Simulation summary

HfTiSi4 in F222, at 5 GPa
functional: GGA-PBE
density of states N(E) averaged over approximately E_F ± 0.2 eV: 0.342 states/eV per atom

LaIn2Sn in P4/mmm, +1% biaxial strain in the (110) plane
functional: TPSS
remark: doubtful: the k-mesh, or the interpolation on it, may be too coarse
density of states N(E) averaged over approximately E_F ± 0.2 eV: 0.620 states/eV per atom
⟨v_F⟩: 4.898 10⁵ m/s

C2Si3 in C2/m
functional: GGA-PBEsol
density of states N(E) averaged over approximately E_F ± 0.2 eV: 0.131 states/eV per atom

NbMoS4 in R3m, -0.8% uniaxial strain along [1-100]
functional: PBE+D3(BJ)
density of states N(E) averaged over approximately E_F ± 0.2 eV: 0.413 states/eV per atom
energy relative to the unstrained structure: 0.751 meV/atom
uniaxial stress (+ tensile, − compressive): -1.519 GPa

PtNiGeSi in Pmn21
functional: revPBE
density of states N(E) averaged over approximately E_F ± 0.2 eV: 0.265 states/eV per atom

Hf2Nb2MoC5 in R-3m
functional: r2SCAN+rVV10
density of states N(E) averaged over approximately E_F ± 0.2 eV: 0.304 states/eV per atom

NbSe2F in P4/mmm
functional: LDA
density of states N(E) averaged over approximately E_F ± 0.2 eV: 0.377 states/eV per atom
⟨v_F⟩: 5.982 10⁵ m/s
ΔE (vs. Amm2 phase): -61.85 meV/atom

Pt2Cu3 in I4/mmm
functional: GGA-PBEsol
density of states N(E) averaged over approximately E_F ± 0.2 eV: 0.637 states/eV per atom